DFT results

Within r2SCAN+U, triclinic Ba₂CaV₂Si₄O₁₄ [No. 1] is found to have a linear pressure coefficient of Eg of -8.3 meV/GPa, a theoretical hydrostatic deformation potential of the gap (dE_g/dlnV) of 0.62 eV, a theoretical derivative of the smallest direct gap with respect to ln V of 0.95 eV, a d ln M/d ln V of 0.11 and a B of 74.4 GPa.

tetragonal HfZrMoAu [No. 99] was studied in r2SCAN, where its size of the Zr NMR quadrupolar coupling CQ equals 14.2 MHz, its maximum zirconium nuclear quadrupole resonance (NQR) frequency equals 4.26 MHz, its molybdenum electric field gradient (Vzz) equals 10.7 ×10²¹ V/m², its asymmetry parameter η of the Mo EFG tensor equals 0.00, its size of the Mo NMR quadrupolar coupling CQ equals 5.70 MHz and its maximum molybdenum nuclear quadrupole resonance (NQR) frequency equals 1.71 MHz.

Within r2SCAN+rVV10, tetragonal RbICl₄ [No. 140] is found to have a Bader partial charge averaged over Rb sites of 0.87 e, a Bader partial charge averaged over I sites of 1.19 e and a Bader partial charge averaged over Cl sites of -0.52 e.

Within r2SCAN+rVV10, SrSbAs [P21/m] is found to have a DOS at EF of 0.021 per eV per atom.

trigonal Mn₂AtBr₃ [No. 164] was studied in r2SCAN+U+rVV10, where its Mn–Br nearest-neighbor distance equals 2.72 Å and its Mn–At nearest-neighbor distance equals 2.96 Å.

hexagonal Li₂O₂ [No. 189] was studied in r2SCAN shifted to the HSE06 gap, where its optical absorption edge at 1 μm⁻¹ (direct transitions only) equals 5.27 eV, its theoretical optical absorption onset relative to Eg equals 1.05 eV, its optical absorption edge at 10 μm⁻¹ (direct transitions only) equals 8.79 eV, its coefficient of direct absorption for 589 nm light equals 0.00 per μm and its theoretical maximum power conversion efficiency of a 0.5 μm thick solar cell from direct absorption equals 0.0 %.

Within r2SCAN, tetragonal YMg₄Au₅ [No. 123] is found to have a wavelength of the reflectance dip of 620 nm and a reflectivity at the dip of 74 %.

Within r2SCAN+rVV10, FeZrTe2 [Pmna] is found to have a per-atom electron population of the occupied Fe(3d) states of 6.7, an occupied Fe 3d band center relative to the Fermi level of -3.00 eV, a per-atom electron population of the occupied Zr(4d) states of 3.2, an occupied Zr 4d band center relative to the Fermi level of -2.68 eV, a per-atom electron population of the occupied Te(5s) states of 1.8 and an occupied Te 5s band center relative to the Fermi level of -11.94 eV.